Simulation summary

hydroxylated α-cristobalite SiO₂(101) (single silanols, 4.9 OH/nm²), C atom (in C6H16NSi; bonded to 3 H and C; one of 2 alike) of the adsorbed product of the step O-H* + SiMe3(NEt2) → O-SiMe2(NEt2)* + CH4, θ = 0.61 nm⁻² by HSE06 ΔSCF on r2SCAN+rVV10 geometries (remark: not checked against measurements; the product may have lower forms) -> core-level C 1s binding-energy shift (relative to C bonded to 3 H and C in gaseous SiMe3(NEt2)) 0.11 eV
bare m-HfO₂(001) surface, C atom (bonded to 3 H and Si; one of 2 alike) of intact adsorbed SiMe2(NMe2)2, θ = 0.95 nm⁻² by HSE06 ΔSCF on r2SCAN+rVV10 geometries (remark: not checked against measurements; the surface is metastable, as it has a lower form; a bond of the surface opens) -> C 1s photoemission peak shift on the binding-energy scale, taking C coordinated to 3 H and one Si in vapor-phase SiMe2(NMe2)2 as zero 0.42 eV
bare β-Si3N4(0001), C atom (in C5H5Mg; bonded to H and 2 C, and to Si of the surface; one of 2 alike) of reacted MgCp2 (split into C5H5Mg (on N and Si) and C5H5 (on Si)), coverage 0.67 per nm² by HSE06 ΔSCF on r2SCAN+rVV10 geometries (remark: not checked against measurements; the surface is metastable, as it has a lower form; other products may be lower) -> chemical shift of the C 1s binding energy against C with H, 2 C and Mg neighbours in magnesocene vapour 0.18 eV
clean Mo(110), C atom (bonded to 2 H and 2 C; one of 2 alike) of intact adsorbed BuOH, θ = 0.89 nm⁻² by PBEsol ΔSCF on r2SCAN+rVV10 geometries (remark: not checked against measurements) -> core-level C 1s binding-energy shift (relative to C bonded to 2 H and 2 C in gaseous BuOH, a mean over 2 such atoms, after adding the adsorbate-free surface's work function) -0.67 eV
hydroxylated α-Al₂O₃(0001) termination with 15.3 μ-OH/nm², C atom (in a molecule with no bond to the surface; bonded to 2 H, C and Ru; one of 2 alike) of intact adsorbed tricarbonyl(2,3-dimethylbutadiene)ruthenium, θ = 0.73 nm⁻² by HSE06 ΔSCF on r2SCAN+rVV10 geometries (remark: not checked against measurements) -> core-level C 1s binding-energy shift (relative to C bonded to 2 H, C and Ru in gaseous Ru(dmbd)(CO)3) -1.29 eV
amorphous Ta2O5 with 4.7 OH per nm², C atom (in C7H12HfNO; bonded to 3 H and N; one of 2 alike) of the adsorbed product of the step O-Hf(C5H5)(NMe2)2* + H2O → O-Hf(C5H5)(NMe2)(OH)* + HNMe2 (earlier: HfCp(NMe2)3 binds at O-H and loses NMe2 as HNMe2), coverage 0.79 per nm² by HSE06 ΔSCF on r2SCAN+rVV10 geometries (remark: not checked against measurements; one small patch, and a learned potential made the glass; the surface is metastable, as it has a lower form; the product may have lower forms) -> binding-energy shift of the C 1s photoelectron line from that of C with 3 H and one N as bonded neighbours in the gaseous HfCp(NMe2)3 precursor -0.53 eV
clean Ru(0001), C atom (bonded to H and 2 C, and to Ru of the surface; one of 2 alike) of intact adsorbed HfCp2Me2, θ = 0.99 nm⁻² by PBEsol ΔSCF on r2SCAN+rVV10 geometries (remark: not checked against measurements; partly dissociated, with a bond stretched by over 18%) -> core-level C 1s binding-energy shift (relative to C bonded to H, 2 C and Hf in gaseous HfCp2Me2, after adding the adsorbate-free surface's work function) -0.87 eV
bare (100)-oriented germanium surface with asymmetric dimers in a primitive (2×2) pattern, C atom (bonded to H and 2 C; one of 5 alike) of intact adsorbed aniline, θ = 0.78 nm⁻² by PBEsol ΔSCF on r2SCAN+rVV10 geometries (remark: not checked against measurements; less sure, as electrons probably drifted into a level that the hole pulls down) -> carbon 1s core-level binding-energy shift relative to C bonded to H and 2 C in gaseous aniline, a mean over 5 such atoms -0.08 eV
nitrogen-containing SiO₂ on the ±(0001) surfaces of 4H-SiC, C atom (bonded to 2 H at 1.09 to 1.10 Å and 2 Si at 1.91 to 1.97 Å; bonded to the added H; 1.3 Å into the amorphous SiO2 from the interface at the Si face (0001) of 4H-SiC) at interstitial H (charge -1; 1.5 Å into the amorphous SiO2 from the interface at the Si face (0001) of 4H-SiC) in a stack by r2SCAN ΔSCF on HSE06 geometries (remark: atoms' shifts narrowly missed their lab check; one small model of the interface; includes a wider rearrangement of the stack; atoms move off their sites) -> C 1s BE shift vs. the same atom without the defect -0.64 eV
bare Cu2O(111), C atom (bonded to O and Mo, and to Cu of the surface) of intact adsorbed Mo(CO)6, coverage 0.81 per nm² by r2SCAN ΔSCF on r2SCAN+rVV10 geometries (remark: not checked against measurements; another termination may be more stable; the surface is metastable, as it has a lower form; partly dissociated, with a bond stretched by over 18%; includes a rearrangement of the slab; a bond of the surface opens; less sure, as electrons probably drifted into a level that the hole pulls down) -> C 1s CLS relative to the C bonded to O and Mo in gas-phase molybdenum hexacarbonyl -1.88 eV, final-state (screening) part of the C 1s shift (relative to C bonded to O and Mo in gaseous hexacarbonylmolybdenum) -2.30 eV
monoclinic ZrO₂(1̄11) hydroxylated to 4.5 bridged OH groups/nm², C atom (bonded to 3 H and In; 3.5 Å above the adsorbate-free surface's top heavy atom) of intact adsorbed InMe3, θ = 0.75 nm⁻² by r2SCAN ΔSCF on r2SCAN+rVV10 geometries (remark: not checked against measurements; a bond of the surface opens) -> chemical shift ΔE_b of the C 1s core level relative to C with 3 H and one In as bonded neighbours in an isolated In(CH3)3 molecule -1.47 eV, initial-state part of the C 1s shift relative to C bonded to 3 H and In in gaseous InMe3 -0.57 eV, ΔE_FS, final-state part of the C 1s CLS referenced to C bound to 3 H and In in gaseous In(CH3)3 -0.90 eV
clean Cu(111), C atom (in CH3; bonded to 3 H, and to 3 Cu of the surface) of reacted CdMe2 (split into CH3Cd (on Cu) and CH3 (on Cu)), θ = 1.14 nm⁻² by r2SCAN ΔSCF on r2SCAN+rVV10 geometries (remark: not checked against measurements; other products may be lower) -> core-level C 1s binding-energy shift (relative to C bonded to 3 H and Cd in gaseous CdMe2, after adding the adsorbate-free surface's work function) -0.91 eV, initial-state part of the C 1s shift (relative to C bonded to 3 H and Cd in gaseous CdMe2, after adding the adsorbate-free surface's work function) 1.97 eV, final-state (screening) part of the C 1s shift (relative to C bonded to 3 H and Cd in gaseous CdMe2, after adding the adsorbate-free surface's work function) -2.88 eV
clean TiN(100), C atom (in C4H12NSi; bonded to 2 H, N and C; one of 2 alike) of the adsorbed product of the step SiH2(NEt2)2 → SiH2(NEt2)* + NEt2*, θ = 0.86 nm⁻² by r2SCAN ΔSCF on r2SCAN+rVV10 geometries (remark: not checked against measurements; the program warned about the relaxation's electronic state; the product may have lower forms; the hole is probably overscreened in this small cell) -> core-level C 1s binding-energy shift (relative to C bonded to 2 H, N and C in gaseous SiH2(NEt2)2, after adding the adsorbate-free surface's work function) -1.33 eV, final-state (screening) part of the C 1s shift (relative to C bonded to 2 H, N and C in gaseous SiH2(NEt2)2, after adding the adsorbate-free surface's work function) -1.73 eV
4H-silicon carbide, point defect Irᵢ, 4H polytype, charge +3, atom: C with 4 Si at 1.92 to 2.02 Å and 1 Ir at 2.21 Å, 2.2 Å from the defect by r2SCAN ΔSCF (remark: such values missed their lab check) -> ΔE_B(C 1s) relative to the same site in the perfect lattice 2.19 eV, C 1s core-level shift with respect to the site-averaged pristine bulk value 2.21 eV, initial-state term of ΔE_B(C 1s) (defective minus perfect crystal, same site) 2.48 eV, screening contribution to the C 1s binding-energy shift with respect to the corresponding site in the pristine crystal -0.29 eV
cubic diamond (carbon), Ge_C–N_C pair, charge +1, atom: C with 1 N at 1.52 Å and 3 C at 1.52 to 1.56 Å, 1.5 Å from the defect by HSE06 ΔSCF on r2SCAN geometries (remark: such values missed their lab check; one k-point can split like atoms by about 0.3 eV) -> C 1s core-electron binding energy shift (ΔCEBE) relative to the pristine lattice 2.28 eV
Pt(111), with a quarter layer of O in fcc hollows (2×2), C atom (in C9H9O3Ru; bonded to 3 H and C) of the adsorbed product of the step Ru(dmbd)(CO)3 → C9H9O3Ru* + H* (Ru(dmbd)(CO)3 dissociates at a C-H bond of one of the diene's methyls; dmbd = 2,3-dimethylbutadiene), coverage 0.94 per nm² by PBEsol ΔSCF on r2SCAN+rVV10 geometries (remark: not checked against measurements; the program warned about the relaxation's electronic state; the product may have lower forms) -> core-level C 1s binding-energy shift (relative to C bonded to 3 H and C in gaseous Ru(dmbd)(CO)3, after adding the adsorbate-free surface's work function) -0.86 eV
hydroxylated wurtzite ZnO(0001), with 5.6 bridging OH per nm², C atom (in C5H14NOSn; bonded to 3 H and C; one of 2 alike) of the adsorbed product of the step O-Sn(iPr)(NMe2)2* + H2O → O-Sn(iPr)(NMe2)(OH)* + HNMe2 (earlier: Sn(iPr)(NMe2)3 binds at O-H and loses NMe2 as HNMe2), coverage 0.92 per nm² by r2SCAN ΔSCF on r2SCAN+rVV10 geometries (remark: not checked against measurements; the slab has an unscreened polarization field; the product may have lower forms) -> core-level C 1s binding-energy shift (relative to C bonded to 3 H and C in gaseous Sn(iPr)(NMe2)3) -2.20 eV, initial-state part of the C 1s shift (relative to C bonded to 3 H and C in gaseous Sn(iPr)(NMe2)3) -1.41 eV, final-state (screening) part of the C 1s shift (relative to C bonded to 3 H and C in gaseous Sn(iPr)(NMe2)3) -0.79 eV
gaseous 1-methylcyclopentadiene (MeCpH), C atom (bonded to H and 2 C; C-C 1.35 to 1.46 Å; the higher in binding energy of 2 such), free molecule by all-electron r2SCAN ΔSCF on r2SCAN+rVV10 geometries -> C 1s CLS relative to C coordinated to 4 H in an isolated CH₄ molecule -0.72 eV
hydroxylated (001) surface of anatase TiO₂ with 4.7 terminal OH groups per nm², C atom (bonded to H, N and C; one of 2 alike) of intact adsorbed pyridine, θ = 0.78 nm⁻² by PBEsol ΔSCF on r2SCAN+rVV10 geometries (remark: not checked against measurements; the real surface's full reconstruction is left out) -> C 1s core-level shift relative to the C bonded to H, N and C in gas-phase pyridine -0.19 eV
clean Co(0001), C atom (bonded to 2 H, C and Ga; C-C 1.52 Å, C-Ga 2.00 Å) of intact adsorbed GaEt3, θ = 1.19 nm⁻² by r2SCAN ΔSCF on r2SCAN+rVV10 geometries (remark: not checked against measurements; at best metastable, as a reacted form is lower) -> core-level C 1s binding-energy shift (relative to C bonded to 2 H, C and Ga in gaseous GaEt3, after adding the adsorbate-free surface's work function) -1.25 eV, initial-state part of the C 1s shift (relative to C bonded to 2 H, C and Ga in gaseous GaEt3, after adding the adsorbate-free surface's work function) 0.89 eV, final-state (screening) part of the C 1s shift (relative to C bonded to 2 H, C and Ga in gaseous GaEt3, after adding the adsorbate-free surface's work function) -2.14 eV
(100)-oriented Si₀.₅Ge₀.₅ in the 2×1 dimer reconstruction with one chemisorbed Cl at every dimer atom, C atom (in CH3; bonded to 3 H, and to Ge of the surface) of reacted GaMe3 (split into C2H6ClGa (with Cl from the slab, on Cl) and CH3 (on Ge)), θ = 0.82 nm⁻² by r2SCAN ΔSCF on r2SCAN+rVV10 geometries (remark: not checked against measurements; one random arrangement of the alloy; other products may be lower) -> C 1s core-level shift relative to C bonded to 3 H and Ga in gas-phase GaMe3 -0.18 eV, initial-state C 1s core-level binding-energy shift (reference: C bonded to 3 H and Ga in gaseous GaMe3) 1.88 eV, final-state relaxation contribution to the C 1s BE shift with respect to the C atom bonded to 3 H and Ga in the gas-phase TMG molecule -2.06 eV
bare NiAl(110), C atom (bonded to 3 H and N; C-N 1.47 Å; one of 6 alike) of intact adsorbed Ti(NMe2)4, coverage 1.08 per nm² by r2SCAN ΔSCF on r2SCAN+rVV10 geometries (remark: not checked against measurements) -> core-level C 1s binding-energy shift (relative to C bonded to 3 H and N in gaseous Ti(NMe2)4, a mean over 8 such atoms, after adding the adsorbate-free surface's work function) -0.60 eV, initial-state part of the C 1s shift (relative to C bonded to 3 H and N in gaseous Ti(NMe2)4, a mean over 8 such atoms, after adding the adsorbate-free surface's work function) 1.38 eV, final-state (screening) part of the C 1s shift (relative to C bonded to 3 H and N in gaseous Ti(NMe2)4, a mean over 8 such atoms, after adding the adsorbate-free surface's work function) -1.98 eV